First-principles data

| compound | space group | system | method | remark | result | experimental value |
|---|---|---|---|---|---|---|
| WCo2Pt | I-4m2 | (100) surface, 5.5 Å film | DFT-PBEsol | - | electronic DOS in a window of about ±0.2 eV centered on the Fermi energy 1.440 states/eV per atom; degree of spin polarisation around E_F -35.04 %; maximum local spin moment 1.372 μ_B | - |
| GeTe2 | C2/c, No. 15 | (001) face, 14.4 Å film | DFT-HSE06 | doubtful: this k-mesh is coarse for a metal | valence band maximum below the vacuum level 5.83 eV | - |
| Cs2SnHg2Te4 | C2/m | - | DFT (LDA) | - | ΔE_f -0.55 eV per atom | - |
| ordered SnGe1.5Si0.5N4 | R3m, No. 160 | neutral germanium vacancy, 28-atom cell, from the pure elements | DFT-PBEsol | - | ΔE_f 7.17 eV | - |
| GeO2 | Ama2, No. 40 | selenium atom occupying an oxygen lattice site (site 2 of 3), 1 in 24 | DFT-HSE06 | - | ΔE_sub 2.56 eV | - |
| ordered W0.25Mo0.75Se1.75Te0.25 | P3m1, No. 156 | bismuth atom occupying a tungsten lattice site, 1 in 4 | r2SCAN+D3(BJ) | - | ΔE_sub 5.14 eV | - |
| Ti3RhIr8 | P2/m | - | PET-OMat-S (machine-learned potential) | - | G_VRH 164.5 GPa; E_VRH 412.5 GPa; ω_max(Γ) of the simulation cell 244.9 cm^-1; Poisson's ratio from the Hill-averaged bulk and shear moduli 0.254; polycrystalline longitudinal elastic wave velocity v_l 5.416 km/s; transverse sound velocity v_t of the polycrystalline aggregate 3.110 km/s | - |
| FeLaMnSi2 | I-4m2, No. 119 | (100) face, 7.9 Å film | DFT-PBEsol | - | computed band gap 0.00 eV | - |
| AlGaOSc6 | F-43m, No. 216 | - | SevenNet-0 (machine-learned potential) | - | ΔE_f -1.01 eV per atom | - |
| K2CdCl4 | C2/m | - | MACE-MPA-0 (machine-learned potential) | - | ΔE_f -1.69 eV per atom | - |
| CdHgTe2 | P3m1 | - | r2SCAN+D3(BJ) | - | computed largest spacing between adjacent energy levels near the Fermi level 0.222 eV; computed occupied-unoccupied gap 0.222 eV | - |
| hexagonal La2O3 | P-3m1 | V substituting for La, 1 in 18 | DFT-r2SCAN | - | total spin magnetic moment of the cell 2 μ_B; maximum local spin moment 1.445 μ_B | - |
| O2Sn | Pnma, No. 62 | - | DFT-HSE06 | - | computed largest spacing between adjacent energy levels near the Fermi level 3.204 eV; computed occupied-unoccupied gap 3.204 eV | O2Sn (P42/mnm): band gap = 3.7 eV (n-type) |
| RuIr2NiAl4 | P4mm | neutral Ru-on-Ir antisite (14-fold site), 32-atom cell, from the pure elements | TPSS | doubtful: it includes the strain energy of another functional's geometry | ΔE_f 0.19 eV | - |
| B2 AlPt | - | (110) face, 4.3 Å film | vdW-DF-cx | doubtful: it includes the strain energy of another functional's geometry | surface energy per unit area 1.50 J/m² | - |
| wurtzite InN | P6_3mc, No. 186 | neutral indium vacancy, 36-atom cell, In-rich | DFT-PBEsol | - | ΔE_f 6.56 eV | - |